Relaxed structures from a DFT study of an As vacancy near the interface of pseudomorphic Al0.25Ga0.75As on GaAs(001)

They can include metastable forms and reference structures, such as a clean host or a free molecule. Learned potentials proposed many of the starting structures, and made any amorphous part.

A periodic cell (Al12As95Ga84, charge +3), relaxed in HSE06:
191
Lattice="11.3359 0 0 0 11.3359 0 0 0 34.0223" pbc="T T T"
As 1.413 1.414 0.695
As 7.081 1.414 0.695
As 4.254 4.255 0.695
As 9.922 4.255 0.695
As 1.413 7.082 0.695
As 7.081 7.082 0.695
As 4.254 9.923 0.695
As 9.922 9.923 0.695
Ga 2.834 0.001 2.106
Ga 8.502 0.001 2.106
Ga 0 2.834 2.106
Ga 5.668 2.835 2.106
Ga 2.834 5.669 2.106
Ga 8.502 5.669 2.106
Ga 0 8.502 2.106
Ga 5.668 8.503 2.106
As 4.251 1.418 3.522
As 9.919 1.417 3.522
As 1.417 4.252 3.522
As 7.085 4.252 3.522
As 4.251 7.085 3.522
As 9.919 7.085 3.522
As 1.416 9.92 3.522
As 7.085 9.92 3.522
Ga 5.667 0.001 4.924
Ga 11.334 -0.001 4.925
Ga 2.835 2.836 4.925
Ga 8.502 2.835 4.924
Ga 0 5.668 4.924
Ga 5.668 5.669 4.925
Ga 2.834 8.503 4.924
Ga 8.501 8.502 4.925
As 1.417 1.417 6.345
As 7.085 1.417 6.346
As 4.252 4.253 6.349
As 9.918 4.252 6.348
As 1.417 7.085 6.346
As 7.085 7.085 6.348
As 4.251 9.919 6.348
As 9.918 9.919 6.349
Ga 2.833 0.001 7.742
Ga 0.001 2.834 7.742
Ga 5.672 2.836 7.744
Ga 2.835 5.673 7.744
Ga 8.501 5.669 7.746
Ga 5.668 8.502 7.746
Ga 11.334 8.498 7.744
Ga 8.497 11.335 7.744
As 4.253 1.417 9.169
As 9.916 1.418 9.169
As 1.416 4.254 9.169
As 7.085 4.254 9.177
As 4.253 7.086 9.177
As 9.916 7.085 9.177
As 1.417 9.916 9.169
As 7.084 9.917 9.177
Ga 2.845 2.846 10.555
Ga 8.508 2.839 10.565
Ga 5.674 5.674 10.573
Ga 11.331 5.662 10.565
Ga 2.838 8.508 10.565
Ga 8.495 8.496 10.573
Ga 5.662 11.332 10.565
Ga 11.324 11.324 10.555
As 1.416 1.417 11.968
As 7.085 1.417 11.991
As 4.253 4.254 12.006
As 9.916 4.254 12.01
As 1.417 7.085 11.991
As 7.084 7.085 12.016
As 4.253 9.917 12.01
As 9.915 9.916 12.006
Ga 2.818 0.015 13.359
Ga 0.014 2.819 13.359
Ga 5.695 2.852 13.386
Ga 2.851 5.696 13.386
Ga 8.501 5.669 13.412
Ga 5.668 8.502 13.412
Ga 11.318 8.474 13.387
Ga 8.473 11.319 13.387
As 4.273 1.378 14.82
As 9.895 1.457 14.82
As 1.377 4.274 14.82
As 1.456 9.896 14.82
As 7.088 4.253 14.853
As 4.252 7.089 14.853
As 9.916 7.081 14.853
As 7.08 9.917 14.853
Ga 3.137 3.138 15.969
Ga 11.033 11.034 15.968
Ga 5.699 0.008 16.276
Ga 8.467 2.825 16.277
Ga 0.007 5.701 16.276
Ga 5.688 5.689 16.256
Ga 2.824 8.468 16.277
Ga 8.481 8.482 16.257
As 7.083 1.415 17.705
As 4.277 4.278 17.744
As 9.895 4.274 17.667
As 1.414 7.083 17.705
As 7.084 7.085 17.704
As 4.273 9.896 17.667
As 9.894 9.895 17.743
Ga 8.463 0.002 19.131
Ga 5.704 2.83 19.131
Ga 2.829 5.705 19.131
Ga 0.002 8.464 19.131
Ga 8.481 5.688 19.152
Ga 5.688 8.482 19.151
Ga 11.029 3.137 19.449
Ga 3.136 11.03 19.449
As 9.887 1.374 20.588
As 4.272 1.465 20.588
As 1.464 4.273 20.588
As 7.084 4.252 20.561
As 4.251 7.085 20.561
As 9.914 7.087 20.562
As 1.373 9.888 20.588
As 7.087 9.915 20.562
Al 0.011 0.012 22.034
Ga 8.475 2.85 22.038
Al 5.668 5.669 21.989
Al 11.328 5.692 22.01
Ga 2.849 8.476 22.037
Ga 8.501 8.502 22.01
Al 5.691 11.329 22.01
Ga 2.821 2.822 22.068
As 1.408 1.409 23.436
As 7.078 1.411 23.42
As 4.261 4.262 23.404
As 9.926 4.261 23.401
As 1.41 7.079 23.419
As 7.078 7.079 23.394
As 4.26 9.927 23.401
As 9.921 9.922 23.401
Ga 2.838 5.665 24.85
Ga 8.498 5.674 24.837
Ga 5.673 8.498 24.837
Ga 11.331 8.508 24.848
Ga 8.507 11.332 24.848
Ga 5.664 2.839 24.85
Ga 11.325 2.845 24.855
Ga 2.844 11.326 24.855
As 4.251 1.419 26.245
As 9.915 1.42 26.245
As 1.418 4.252 26.245
As 7.088 4.253 26.239
As 4.252 7.089 26.239
As 9.915 7.087 26.238
As 1.419 9.916 26.245
As 7.086 9.916 26.238
Al 0.001 0.002 27.66
Al 5.671 -0.001 27.66
Ga 2.833 2.834 27.679
Ga 8.499 2.837 27.678
Al 5.669 5.67 27.657
Al 11.334 5.672 27.66
Ga 2.836 8.5 27.678
Ga 8.501 8.502 27.675
As 1.411 1.412 29.067
As 7.079 1.412 29.066
As 4.257 4.258 29.063
As 9.924 4.258 29.064
As 1.411 7.08 29.066
As 7.079 7.08 29.065
As 4.257 9.925 29.064
As 9.924 9.925 29.063
Ga 2.835 0 30.489
Ga 8.503 0.001 30.489
Ga -0.001 2.836 30.489
Ga 5.667 2.835 30.489
Ga 2.834 5.668 30.489
Ga 8.502 5.669 30.489
Ga 0 8.504 30.489
Ga 5.668 8.503 30.489
As 4.251 1.418 31.895
As 9.918 1.418 31.895
As 1.417 4.251 31.895
As 7.085 4.251 31.895
As 4.251 7.086 31.895
As 9.919 7.086 31.895
As 1.417 9.919 31.895
As 7.085 9.919 31.895
Al 0 0.001 33.304
Al 5.668 0.001 33.304
Ga 2.834 2.835 33.313
Ga 8.502 2.835 33.313
Al 0 5.669 33.304
Al 5.668 5.669 33.304
Ga 2.834 8.502 33.313
Ga 8.502 8.503 33.313

A periodic cell (Al12As95Ga84, charge +2, net moment 1 μB), relaxed in HSE06:
191
Lattice="11.3359 0 0 0 11.3359 0 0 0 34.0223" pbc="T T T"
As 1.413 1.414 0.695
As 7.081 1.414 0.696
As 4.254 4.255 0.696
As 9.922 4.255 0.695
As 1.413 7.082 0.696
As 7.081 7.082 0.695
As 4.254 9.923 0.695
As 9.922 9.923 0.695
Ga 2.833 0.001 2.109
Ga 8.502 0 2.11
Ga 0 2.834 2.109
Ga 5.668 2.835 2.11
Ga 2.834 5.669 2.11
Ga 8.502 5.669 2.109
Ga -0.001 8.502 2.11
Ga 5.668 8.502 2.109
As 4.25 1.418 3.528
As 9.919 1.417 3.528
As 1.417 4.251 3.528
As 7.085 4.252 3.528
As 4.251 7.085 3.528
As 9.919 7.085 3.528
As 1.416 9.92 3.528
As 7.084 9.919 3.528
Ga -0.001 0 4.936
Ga 5.667 0.001 4.935
Ga 2.835 2.835 4.936
Ga 8.502 2.835 4.935
Ga 0 5.668 4.935
Ga 5.668 5.669 4.936
Ga 2.834 8.503 4.935
Ga 8.501 8.502 4.936
As 1.417 1.417 6.359
As 7.085 1.418 6.356
As 4.252 4.252 6.359
As 9.918 4.252 6.358
As 1.417 7.085 6.356
As 7.085 7.085 6.36
As 4.251 9.919 6.358
As 9.918 9.919 6.359
Ga 2.834 0 7.762
Ga 8.498 0 7.761
Ga 0 2.835 7.762
Ga 5.671 2.836 7.761
Ga 2.835 5.672 7.761
Ga 8.502 5.668 7.764
Ga -0.001 8.499 7.761
Ga 5.668 8.503 7.764
As 4.255 1.417 9.186
As 9.915 1.418 9.186
As 1.417 4.255 9.186
As 7.085 4.252 9.191
As 4.252 7.086 9.191
As 9.918 7.085 9.191
As 1.417 9.916 9.186
As 7.085 9.919 9.191
Ga 2.843 2.843 10.58
Ga 8.504 2.837 10.591
Ga 5.672 5.673 10.594
Ga 11.334 5.667 10.591
Ga 2.836 8.505 10.591
Ga 8.498 8.498 10.594
Ga 5.666 11.335 10.591
Ga 11.327 11.328 10.58
As 1.417 1.418 11.993
As 7.085 1.417 12.021
As 4.253 4.253 12.022
As 9.918 4.253 12.026
As 1.417 7.086 12.021
As 7.085 7.086 12.028
As 4.253 9.918 12.026
As 9.917 9.918 12.023
Ga 2.821 0.013 13.394
Ga 0.012 2.822 13.394
Ga 5.684 2.851 13.42
Ga 2.85 5.684 13.42
Ga 8.501 5.67 13.432
Ga 5.669 8.502 13.432
Ga 11.32 8.487 13.421
Ga 8.487 11.321 13.421
As 4.264 1.383 14.847
As 9.907 1.452 14.848
As 1.383 4.264 14.847
As 1.452 9.907 14.848
As 7.089 4.253 14.866
As 4.253 7.09 14.866
As 9.917 7.082 14.867
As 7.082 9.917 14.867
Ga 3.057 3.058 16.075
Ga 11.117 11.118 16.078
Ga 5.687 -0.001 16.292
Ga 8.481 2.835 16.293
Ga 5.687 5.687 16.269
Ga 11.335 5.688 16.292
Ga 2.835 8.482 16.293
Ga 8.485 8.485 16.272
As 7.083 1.416 17.708
As 9.93 4.241 17.687
As 4.277 4.278 17.746
As 1.415 7.085 17.708
As 7.084 7.085 17.715
As 4.24 9.931 17.688
As 9.896 9.896 17.747
Ga 8.476 0.007 19.139
Ga 5.692 2.828 19.139
Ga 2.827 5.694 19.139
Ga 8.505 5.666 19.144
Ga 0.006 8.477 19.14
Ga 5.665 8.506 19.144
Ga 11.245 2.922 19.25
Ga 2.917 11.25 19.244
As 9.911 1.389 20.561
As 4.249 1.451 20.559
As 1.451 4.251 20.56
As 7.09 4.252 20.553
As 4.251 7.09 20.553
As 9.915 7.084 20.554
As 1.389 9.913 20.56
As 7.083 9.916 20.554
Al 0.001 0.001 22.001
Ga 2.834 2.834 22.025
Ga 8.495 2.845 22
Al 5.669 5.67 21.974
Al 11.328 5.669 21.976
Ga 2.844 8.497 22
Ga 8.499 8.5 21.993
Al 5.667 11.329 21.975
As 1.41 1.411 23.402
As 7.076 1.41 23.385
As 4.262 4.263 23.393
As 9.927 4.255 23.389
As 1.409 7.078 23.385
As 7.079 7.08 23.386
As 4.255 9.928 23.389
As 9.919 9.92 23.391
Ga 5.669 2.835 24.822
Ga 11.333 2.836 24.828
Ga 2.834 5.67 24.822
Ga 8.5 5.67 24.819
Ga 5.669 8.501 24.818
Ga 11.333 8.5 24.821
Ga 2.836 11.334 24.828
Ga 8.499 11.334 24.821
As 4.251 1.419 26.227
As 9.914 1.418 26.227
As 1.418 4.252 26.227
As 7.087 4.25 26.226
As 4.25 7.088 26.226
As 9.917 7.085 26.226
As 1.417 9.915 26.227
As 7.084 9.918 26.226
Al 5.668 0 27.643
Al 11.334 -0.001 27.641
Al -0.001 5.669 27.643
Al 5.668 5.669 27.64
Ga 2.834 2.835 27.657
Ga 8.501 2.835 27.659
Ga 2.834 8.502 27.659
Ga 8.501 8.502 27.656
As 1.411 1.412 29.053
As 7.079 1.412 29.055
As 4.256 4.257 29.054
As 9.924 4.257 29.055
As 1.411 7.08 29.055
As 7.079 7.08 29.054
As 4.255 9.925 29.055
As 9.923 9.924 29.054
Ga 2.833 0.001 30.477
Ga 8.502 0 30.478
Ga 0 2.834 30.477
Ga 5.667 2.835 30.478
Ga 2.834 5.668 30.478
Ga 8.501 5.669 30.477
Ga -0.001 8.502 30.478
Ga 5.668 8.502 30.477
As 4.25 1.418 31.89
As 9.918 1.417 31.89
As 1.417 4.251 31.89
As 7.085 4.251 31.89
As 4.25 7.086 31.89
As 9.918 7.086 31.89
As 1.417 9.919 31.89
As 7.085 9.919 31.89
Al 0 0.001 33.3
Al 5.667 0.001 33.3
Ga 2.834 2.835 33.309
Ga 8.502 2.835 33.309
Al 0 5.668 33.3
Al 5.668 5.669 33.3
Ga 2.834 8.503 33.309
Ga 8.502 8.502 33.309

A periodic cell (Al12As95Ga84, charge +1), relaxed in HSE06:
191
Lattice="11.3359 0 0 0 11.3359 0 0 0 34.0223" pbc="T T T"
As 1.415 1.411 0.693
As 7.082 1.411 0.693
As 4.256 4.252 0.692
As 9.924 4.252 0.693
As 1.415 7.079 0.693
As 7.083 7.079 0.693
As 4.256 9.92 0.693
As 9.924 9.92 0.692
Ga 2.84 0.001 2.112
Ga 8.509 0.001 2.114
Ga 0.006 2.834 2.113
Ga 5.674 2.835 2.113
Ga 2.841 5.668 2.112
Ga 8.508 5.668 2.112
Ga 0.006 8.503 2.113
Ga 5.674 8.502 2.112
As 4.261 1.415 3.533
As 9.932 1.414 3.536
As 1.428 4.248 3.533
As 7.096 4.25 3.534
As 4.263 7.082 3.534
As 9.93 7.083 3.533
As 1.428 9.918 3.535
As 7.096 9.916 3.533
Ga 5.684 0.001 4.947
Ga 2.85 2.835 4.95
Ga 8.518 2.835 4.949
Ga 0.015 5.668 4.947
Ga 2.85 8.503 4.949
Ga 8.518 8.502 4.95
Ga 0.019 0.001 4.955
Ga 5.685 5.669 4.952
As 1.443 1.416 6.38
As 7.105 1.415 6.37
As 4.272 4.248 6.373
As 9.94 4.251 6.372
As 1.437 7.083 6.369
As 7.107 7.084 6.376
As 4.274 9.917 6.371
As 9.94 9.915 6.374
Ga 2.869 0 7.792
Ga 8.525 0.001 7.784
Ga 0.024 2.838 7.787
Ga 5.694 2.833 7.786
Ga 2.857 5.669 7.783
Ga 8.53 5.67 7.79
Ga 0.025 8.498 7.787
Ga 5.695 8.506 7.788
As 4.298 1.41 9.222
As 9.945 1.417 9.207
As 7.116 4.246 9.21
As 1.445 4.255 9.212
As 4.277 7.085 9.206
As 9.952 7.082 9.22
As 1.446 9.917 9.207
As 7.118 9.919 9.215
Ga 5.728 0.004 10.65
Ga 2.865 2.828 10.61
Ga 8.537 2.835 10.625
Ga 0.036 5.668 10.638
Ga 5.703 5.673 10.611
Ga 2.87 8.507 10.618
Ga 8.539 8.508 10.629
Ga 0.027 11.333 10.616
As 1.443 1.417 12.035
As 4.288 4.242 12.027
As 7.122 7.083 12.04
As 4.287 9.921 12.047
As 7.179 1.402 12.091
As 9.957 4.238 12.06
As 1.445 7.109 12.058
As 9.958 9.927 12.059
Ga 5.731 2.845 13.429
Ga 2.886 5.682 13.422
Ga 5.715 8.508 13.448
Ga 2.828 11.312 13.44
Ga 0.007 2.782 13.471
Ga 8.537 5.667 13.451
Ga 0.03 8.532 13.491
Ga 8.629 0.01 13.553
As 4.301 1.377 14.836
As 1.402 4.277 14.847
As 7.139 4.233 14.877
As 4.305 7.066 14.854
As 9.944 7.089 14.879
As 1.451 9.947 14.932
As 7.122 9.929 14.881
As 10.118 1.362 15.054
Ga 3.119 3.092 16.021
Ga 2.889 8.483 16.246
Ga 8.54 2.779 16.275
Ga 0.034 5.71 16.309
Ga 5.739 5.686 16.271
Ga 8.554 8.535 16.289
Ga 5.691 11.311 16.309
Ga 0.369 0.066 16.655
As 7.082 1.42 17.705
As 4.293 4.295 17.732
As 9.897 4.278 17.67
As 1.419 7.134 17.704
As 7.092 7.135 17.701
As 4.199 9.948 17.686
As 9.974 9.953 17.717
Ga 2.449 0.052 18.753
Ga 5.625 2.777 19.139
Ga 2.808 5.711 19.096
Ga 8.447 5.678 19.138
Ga 5.624 8.532 19.12
Ga 8.48 11.309 19.094
Ga 11.284 8.49 19.16
Ga 11.083 3.047 19.358
As 4.043 1.347 20.351
As 7.037 4.232 20.529
As 1.437 4.27 20.548
As 4.232 7.091 20.532
As 1.385 9.945 20.489
As 7.053 9.927 20.531
As 9.861 1.377 20.57
As 9.872 7.067 20.555
Al 5.543 0.009 21.845
Ga 2.828 2.781 21.938
Al 5.637 5.663 21.95
Ga 2.81 8.53 21.929
Ga 8.438 2.843 21.989
Al 11.298 5.675 21.969
Ga 8.46 8.504 21.968
Al 11.332 11.316 21.96
As 6.985 1.391 23.315
As 4.219 4.24 23.345
As 1.389 7.1 23.347
As 4.223 9.934 23.348
As 1.384 1.412 23.369
As 9.893 4.248 23.373
As 7.046 7.076 23.367
As 9.889 9.923 23.361
Ga 2.807 -0.001 24.79
Ga 8.442 -0.001 24.76
Ga 5.632 2.831 24.781
Ga 11.307 2.828 24.798
Ga 2.802 5.666 24.77
Ga 8.472 5.67 24.795
Ga 5.635 8.507 24.78
Ga 11.305 8.504 24.789
As 4.224 1.415 26.204
As 9.871 1.409 26.186
As 7.056 4.243 26.198
As 1.392 4.253 26.199
As 4.221 7.082 26.19
As 9.895 7.084 26.204
As 1.392 9.916 26.203
As 7.054 9.917 26.198
Al 5.645 0.001 27.619
Al 11.303 0 27.607
Ga 2.812 2.837 27.629
Ga 8.477 2.832 27.628
Al 5.643 5.668 27.61
Al 11.315 5.668 27.619
Ga 2.811 8.498 27.627
Ga 8.479 8.505 27.628
As 1.387 1.41 29.028
As 7.062 1.409 29.038
As 4.238 4.255 29.035
As 9.905 4.252 29.034
As 1.395 7.077 29.038
As 7.061 7.077 29.032
As 4.237 9.919 29.034
As 9.905 9.922 29.036
Ga 2.816 0 30.454
Ga 8.488 0 30.462
Ga 5.654 2.835 30.46
Ga 11.322 2.833 30.459
Ga 2.821 5.668 30.461
Ga 8.488 5.668 30.457
Ga 5.654 8.501 30.459
Ga 11.322 8.502 30.46
As 4.24 1.414 31.876
As 9.91 1.415 31.88
As 1.408 4.248 31.879
As 7.076 4.249 31.879
As 4.243 7.083 31.88
As 9.909 7.082 31.878
As 1.408 9.917 31.878
As 7.076 9.916 31.879
Al 5.663 0.001 33.292
Al 11.332 0.001 33.293
Ga 2.83 2.833 33.301
Ga 8.498 2.835 33.302
Al 5.665 5.668 33.293
Al 11.332 5.668 33.293
Ga 2.83 8.503 33.301
Ga 8.498 8.502 33.301

A periodic cell (Al12As95Ga84, charge -1), relaxed in HSE06:
191
Lattice="11.3359 0 0 0 11.3359 0 0 0 34.0223" pbc="T T T"
As 1.413 1.413 0.695
As 7.081 1.413 0.694
As 4.254 4.255 0.693
As 9.923 4.255 0.695
As 1.413 7.082 0.694
As 7.081 7.081 0.695
As 4.255 9.924 0.695
As 9.923 9.923 0.693
Ga 2.834 0.001 2.123
Ga 8.503 0 2.123
Ga 0 2.833 2.123
Ga 5.667 2.834 2.123
Ga 2.834 5.668 2.122
Ga 8.502 5.668 2.122
Ga 0 8.503 2.122
Ga 5.668 8.502 2.122
As 4.249 1.419 3.548
As 9.921 1.416 3.548
As 1.416 4.251 3.546
As 7.084 4.252 3.545
As 4.252 7.084 3.545
As 9.918 7.086 3.545
As 1.417 9.92 3.546
As 7.085 9.919 3.545
Ga 0.004 0 4.978
Ga 5.668 0.001 4.971
Ga 2.83 2.835 4.978
Ga 8.501 2.834 4.971
Ga 5.669 5.668 4.975
Ga 11.335 5.669 4.971
Ga 2.835 8.502 4.971
Ga 8.501 8.502 4.975
As 1.417 1.418 6.405
As 7.085 1.417 6.392
As 4.251 4.252 6.396
As 9.917 4.253 6.392
As 1.417 7.085 6.391
As 7.085 7.085 6.399
As 4.253 9.918 6.392
As 9.919 9.919 6.396
Ga 2.847 0.001 7.829
Ga 8.503 0.004 7.824
Ga 5.667 2.831 7.824
Ga 11.323 2.834 7.829
Ga 2.831 5.67 7.823
Ga 8.503 5.666 7.828
Ga 0.003 8.501 7.823
Ga 5.667 8.505 7.828
As 1.419 4.245 9.237
As 7.083 4.246 9.244
As 4.243 7.091 9.245
As 9.926 7.08 9.245
As 1.415 9.927 9.237
As 7.087 9.925 9.244
As 4.272 1.408 9.256
As 9.897 1.427 9.256
Ga 0.004 0.017 10.665
Ga 5.703 0.007 10.709
Ga 2.83 2.819 10.666
Ga 8.466 2.828 10.709
Ga 0.002 5.652 10.675
Ga 5.66 5.662 10.663
Ga 2.831 8.519 10.674
Ga 8.51 8.509 10.663
As 1.417 1.417 12.095
As 4.251 4.228 12.076
As 9.925 4.224 12.097
As 1.417 7.086 12.077
As 7.085 7.085 12.06
As 4.245 9.946 12.096
As 9.919 9.944 12.075
As 7.085 1.418 12.193
Ga 2.84 5.651 13.483
Ga 8.488 5.653 13.48
Ga 5.681 8.518 13.48
Ga 11.33 8.522 13.484
Ga 2.837 0.026 13.557
Ga 8.605 0.027 13.608
Ga 5.564 2.809 13.608
Ga 11.333 2.809 13.557
As 7.109 4.208 14.906
As 1.4 4.282 14.913
As 4.295 7.043 14.863
As 9.873 7.128 14.861
As 1.435 9.889 14.914
As 7.061 9.962 14.905
As 10.131 1.33 15.109
As 4.038 1.506 15.109
Ga 5.608 0.043 16.308
Ga 8.562 2.792 16.311
Ga 5.692 5.641 16.301
Ga 11.297 5.727 16.254
Ga 2.872 8.444 16.258
Ga 8.476 8.53 16.302
Ga 2.437 2.924 16.727
Ga 0.394 11.246 16.725
As 7.085 1.414 17.713
As 4.249 4.283 17.725
As 9.954 4.268 17.677
As 1.416 7.083 17.705
As 7.083 7.085 17.705
As 4.216 9.907 17.678
As 9.924 9.885 17.723
Ga 0.454 2.92 18.686
Ga 2.376 11.249 18.688
Ga 8.571 0.039 19.113
Ga 5.601 2.79 19.113
Ga 8.491 5.631 19.114
Ga 2.882 5.723 19.142
Ga 11.288 8.443 19.142
Ga 5.677 8.541 19.115
As 4.027 1.31 20.305
As 10.141 1.517 20.306
As 7.069 4.205 20.509
As 1.45 4.279 20.506
As 1.383 9.886 20.507
As 7.102 9.965 20.511
As 9.875 7.044 20.554
As 4.294 7.126 20.553
Al 5.565 0.03 21.804
Ga 8.609 2.808 21.813
Al 11.327 0.03 21.855
Ga 2.845 2.799 21.862
Al 11.331 5.647 21.921
Al 5.687 5.652 21.927
Ga 2.843 8.524 21.931
Ga 8.483 8.518 21.937
As 7.082 1.412 23.22
As 1.411 1.412 23.321
As 4.251 4.229 23.314
As 9.927 4.233 23.338
As 1.413 7.081 23.329
As 9.927 9.948 23.316
As 4.257 9.95 23.336
As 7.08 7.081 23.353
Ga 2.828 0.015 24.75
Ga 8.466 0.005 24.704
Ga 5.703 2.828 24.703
Ga 2.833 5.653 24.736
Ga 0.001 8.516 24.737
Ga 0.005 2.818 24.751
Ga 8.509 5.661 24.752
Ga 5.66 8.51 24.751
As 4.273 1.426 26.16
As 9.896 1.407 26.16
As 1.417 4.245 26.178
As 7.086 4.244 26.172
As 4.244 7.08 26.171
As 9.927 7.09 26.172
As 1.417 9.924 26.178
As 7.083 9.925 26.173
Al 5.667 0.003 27.587
Al 11.323 0 27.58
Ga 2.848 2.834 27.589
Ga 8.502 2.83 27.595
Al 0.004 5.67 27.587
Al 5.667 5.666 27.582
Ga 2.83 8.499 27.595
Ga 8.504 8.504 27.591
As 1.413 1.413 29.006
As 7.08 1.413 29.021
As 4.258 4.257 29.02
As 9.923 4.256 29.015
As 1.412 7.08 29.022
As 7.08 7.08 29.012
As 4.255 9.923 29.015
As 9.922 9.923 29.02
Ga 2.83 -0.001 30.436
Ga 8.501 0 30.443
Ga 0.004 2.834 30.436
Ga 5.669 2.834 30.443
Ga 2.835 5.668 30.443
Ga 8.501 5.668 30.439
Ga 5.668 8.502 30.439
Ga 11.335 8.502 30.443
As 4.248 1.416 31.869
As 9.921 1.418 31.869
As 1.417 4.251 31.871
As 7.085 4.252 31.872
As 4.252 7.086 31.871
As 9.918 7.084 31.871
As 1.417 9.92 31.871
As 7.084 9.918 31.871
Al 0 0.001 33.288
Al 5.667 0 33.288
Ga 2.834 2.833 33.296
Ga 8.503 2.834 33.296
Al 0 5.668 33.289
Al 5.668 5.668 33.289
Ga 2.834 8.503 33.297
Ga 8.501 8.502 33.297

A periodic cell (Al12As95Ga84, charge -1), relaxed in HSE06:
191
Lattice="11.3359 0 0 0 11.3359 0 0 0 34.0223" pbc="T T T"
As 1.407 1.419 0.695
As 7.075 1.419 0.694
As 4.249 4.26 0.694
As 9.917 4.26 0.695
As 1.407 7.087 0.694
As 7.075 7.087 0.695
As 4.248 9.929 0.696
As 9.917 9.928 0.694
Ga 2.826 0.009 2.122
Ga 8.494 0.007 2.119
Ga 5.659 2.842 2.121
Ga 11.328 2.842 2.12
Ga 2.827 5.676 2.119
Ga 8.494 5.676 2.12
Ga 5.66 8.51 2.12
Ga 11.328 8.511 2.121
As 4.236 1.432 3.543
As 9.905 1.431 3.539
As 1.403 4.266 3.539
As 7.07 4.266 3.541
As 4.238 7.099 3.539
As 9.905 7.099 3.541
As 1.402 9.935 3.543
As 7.071 9.933 3.539
Ga 5.653 0.015 4.964
Ga 11.319 0.02 4.968
Ga 8.486 2.849 4.964
Ga 2.815 2.853 4.968
Ga 5.652 5.685 4.967
Ga 11.321 5.685 4.964
Ga 2.82 8.518 4.965
Ga 8.486 8.518 4.967
As 1.389 1.446 6.388
As 7.064 1.438 6.382
As 4.228 4.276 6.385
As 9.898 4.274 6.381
As 1.397 7.107 6.382
As 7.063 7.108 6.387
As 4.231 9.941 6.383
As 9.895 9.943 6.385
Ga 2.81 0.026 7.804
Ga 8.477 0.025 7.815
Ga 5.643 2.856 7.808
Ga 11.305 2.866 7.822
Ga 2.81 5.695 7.815
Ga 8.482 5.69 7.809
Ga 5.644 8.528 7.816
Ga 11.315 8.528 7.808
As 4.219 1.446 9.222
As 9.881 1.45 9.236
As 1.387 4.291 9.237
As 7.058 4.277 9.222
As 4.218 7.121 9.234
As 9.895 7.114 9.222
As 1.389 9.954 9.221
As 7.051 9.953 9.235
Ga 5.639 5.692 10.646
Ga 8.48 8.533 10.647
Ga 5.626 0.036 10.665
Ga 11.314 0.039 10.652
Ga 2.798 2.858 10.653
Ga 8.451 2.86 10.671
Ga 11.312 5.721 10.672
Ga 2.801 8.548 10.663
As 1.394 1.442 12.077
As 7.012 1.457 12.098
As 4.215 4.28 12.057
As 9.896 4.276 12.059
As 7.051 7.121 12.051
As 1.379 7.164 12.096
As 4.196 9.976 12.094
As 9.892 9.959 12.058
Ga 8.472 0.035 13.477
Ga 5.555 2.85 13.549
Ga 11.31 2.863 13.499
Ga 2.803 5.704 13.47
Ga 8.473 5.698 13.46
Ga 5.631 8.542 13.473
Ga 11.322 8.62 13.549
Ga 2.787 0.049 13.57
As 9.902 1.418 14.891
As 1.42 4.277 14.883
As 7.042 4.285 14.865
As 4.218 7.127 14.886
As 9.884 7.133 14.862
As 7.045 9.955 14.888
As 4.093 1.512 15.049
As 1.325 10.08 15.051
Ga 8.487 2.871 16.247
Ga 11.297 5.686 16.238
Ga 5.649 0.081 16.292
Ga 5.657 5.706 16.291
Ga 2.755 8.521 16.292
Ga 8.466 8.515 16.293
Ga 11.275 0.245 16.645
Ga 2.592 2.904 16.634
As 10.042 4.135 17.642
As 7.131 1.41 17.708
As 4.29 4.307 17.721
As 1.42 7.038 17.704
As 7.143 7.027 17.707
As 4.296 9.874 17.668
As 9.867 9.883 17.722
Ga 0.506 2.353 18.157
Ga 5.718 2.854 19.068
Ga 8.61 5.559 19.1
Ga 5.726 8.441 19.135
Ga 11.316 8.452 19.067
Ga 8.553 0.001 19.18
Ga 2.826 5.616 19.176
Ga 3.099 11.067 19.373
As 10.12 1.483 20.329
As 1.345 4.038 20.322
As 4.299 1.454 20.549
As 7.142 4.21 20.537
As 9.959 7.03 20.535
As 4.268 7.063 20.544
As 7.102 9.897 20.547
As 1.381 9.864 20.551
Ga 8.64 2.755 21.844
Al 0.073 5.53 21.83
Al 11.303 0.041 21.89
Ga 2.782 2.866 21.903
Al 5.705 5.636 21.928
Ga 8.53 8.462 21.939
Ga 2.861 8.459 21.973
Al 5.703 11.313 21.958
As 1.43 1.388 23.343
As 7.152 1.404 23.32
As 4.274 4.222 23.334
As 9.962 4.22 23.329
As 1.417 7.003 23.317
As 9.955 9.901 23.334
As 7.104 7.053 23.359
As 4.267 9.911 23.37
Ga 5.706 2.806 24.738
Ga 8.537 5.631 24.75
Ga 0.022 8.458 24.738
Ga 0.023 2.809 24.759
Ga 2.862 5.638 24.757
Ga 5.689 8.479 24.773
Ga 2.84 11.325 24.775
Ga 8.528 11.306 24.757
As 4.277 1.403 26.184
As 9.937 1.395 26.19
As 1.437 4.23 26.191
As 7.105 4.229 26.183
As 4.265 7.064 26.193
As 9.938 7.061 26.184
As 1.427 9.886 26.183
As 7.104 9.902 26.193
Ga 2.857 2.819 27.607
Ga 8.517 2.813 27.606
Al 0.019 5.649 27.599
Al 5.687 5.648 27.597
Ga 2.847 8.484 27.61
Ga 8.52 8.481 27.606
Al 0.014 11.311 27.597
Al 5.683 11.321 27.601
As 1.425 1.397 29.022
As 7.09 1.401 29.03
As 4.268 4.245 29.03
As 9.933 4.243 29.026
As 1.421 7.068 29.031
As 7.091 7.067 29.027
As 4.264 9.912 29.027
As 9.932 9.909 29.03
Ga 0.01 2.822 30.445
Ga 8.511 5.657 30.448
Ga 5.676 8.492 30.448
Ga 2.842 11.327 30.449
Ga 5.677 2.825 30.452
Ga 2.843 5.659 30.451
Ga 0.008 8.492 30.452
Ga 8.509 11.326 30.45
As 4.253 1.413 31.877
As 9.922 1.413 31.875
As 1.419 4.246 31.875
As 7.088 4.248 31.877
As 4.254 7.082 31.877
As 9.921 7.08 31.877
As 1.419 9.916 31.877
As 7.086 9.915 31.877
Al 0.001 -0.001 33.292
Ga 2.834 2.833 33.3
Ga 8.503 2.833 33.3
Al 0.001 5.666 33.291
Al 5.669 5.667 33.292
Ga 2.834 8.502 33.3
Ga 8.502 8.5 33.3
Al 5.668 11.335 33.292
